Computed values

compound & symmetry & case & method & remark & static dielectric constant ε0 & expt. \\
\hline
Cs3KAg2As2 & Pm & - & DFT-r2SCAN & doubtful & 11.6 & - \\
ordered Ga0.8Al0.2As & #44 & - & DFT-PBEsol & doubtful & 14.9 & - \\
BAl2PAs2 & #119 & - & DFT-PBEsol & doubtful & 11.9 & - \\
half-Heusler TiPtGe & - & under biaxial strain of +3% in the (110) plane & DFT-PBEsol & - & 25.6 & - \\
α-V2O5 & Pmmn & +3% biaxial strain in the (100) plane, other dimensions held & DFT-PBEsol & - & 17.8 & unstrained V2O5 (Pmmn): static permittivity 13.84 \\
Cs3KH4O4 & P1 & - & DFT-PBEsol & - & 12.3 & - \\
LiTaIrAl & #216 & under biaxial strain of +3% in the (001) plane & r2SCAN+D3(BJ) & - & 32.5 & - \\
BeCd3Se2Te2 & #25 & - & DFT-r2SCAN & doubtful & 11.1 & - \\
Cd3Zn4S7 & #160 & - & DFT-PBEsol & doubtful & 9.6 & - \\
AgAlO2 & Pna21 & +2.4% shear strain between [001] and [010] & DFT-r2SCAN & - & 8.8 & - \\
RbCsMgBr2Cl2 & #107 & - & DFT-PBEsol & - & 7.1 & - \\
SrZrBi2O8 & #12 & - & r2SCAN+D3(BJ)-ATM & doubtful & 26.6 & - \\
Cs2KAt3 & #164 & constrained to the Rb2KAt3 lattice & DFT-r2SCAN & - & 4.7 & - \\
KNaMgZnP2 & Pmm2 & - & r2SCAN+D3(BJ) & - & 13.5 & - \\
Cs2Na2OIBr & #107 & - & DFT-PBEsol & - & 8.2 & - \\
LiNa2CuO2 & #139 & - & DFT-r2SCAN & - & 8.2 & - \\